Simulation summary

When the (001) AgInSnSe4 surface in I-4 is calculated with r²SCAN+rVV10 (remark: may be polar), the surface energy is 0.48 J/m2.

We ran Boltzmann equation in the hybrid HSE06 on Cu3GeTa2NbO11 in C2/c (temperature: 400) and found that its average κL at 400 K (HSE06, BTE) is 1.94 W/(m·K), its HSE06-BTE average phonon linewidth normalized by frequency at 400 K is 6.37 % and its relative weight of the Wigner coherence term in κ_lat at 400 K (BTE with the HSE06 hybrid functional) is 43.02 %.

We ran the bands' velocities (r²SCAN, with PBEsol's spin-orbit correction) on Hf4Ru3CuSb4 in P-43m (spin-orbit: if heavy) and found that its Drude plasma energy at the r2SCAN level, with any correction for the spin-orbit interaction is 2.36 eV.

When the (0001) Mg2AsI3Br4 surface in P-3 is calculated with r2SCAN, the surface energy is 0.02 J/m2.

We ran HSE06 on GeSi8As7 in P2/m (temperature: 300) and found that its HSE06 BTE lattice thermal conductivity κL in the best-conducting direction at room temperature is 51.16 W/(m·K), its average isotopically pure lattice thermal conductivity at room temperature (BTE, HSE06) is 24.65 W/(m·K), its τ_4ph⁻¹/τ_tot⁻¹ for heat-carrying phonons at room temperature (HSE06, Boltzmann equation) is 6.4 %, its Λ at κ_cum/κL = 0.5 (HSE06 phonon BTE, 300 K) is 230.2 nm, its phonon thermal conductivity along a at room temperature from the BTE with HSE06 force constants is 18.09 W/(m·K) and its b-axis lattice thermal conductivity at room temperature (HSE06, phonon BTE) is 51.16 W/(m·K).

We ran r²SCANh on OF2 in Aea2 and found that its calculated direct gap Eg^dir is 5.19 eV, its theoretical density is 1.93 g/cc and its E_compound − E_competing phases is 82 meV atom⁻¹.

When KNa2CaFe2(PO4)3 in C2/c is calculated with r²SCAN+U, the magnetic moment is 0.00 μB/atom.

When MgVSiO4 in Imma is calculated with Boltzmann equation in r²SCAN+U, the relative contribution of phonon coherences to the lattice thermal conductivity at room temperature (BTE, r2SCAN+U) is 4.00 % and the average frequency-normalised phonon broadening at room temperature from r2SCAN+U Boltzmann transport calculations is 0.70 %.

When CuHg3GaTe5 in C2221 is calculated with r²SCAN+rVV10, the magnetic moment is 0.00 μB/atom.

We ran r²SCAN+U on FeCrO3 in R32 and found that its volume per atom is 9.9 Å³ per atom.

We ran HSE06 on Si2C in Pna21 and found that its calculated energy gap is 0.00 eV.

We ran r2SCAN on the (102) Li2PtO3 surface in Fddd and found that its surface energy is 1.47 J/m2.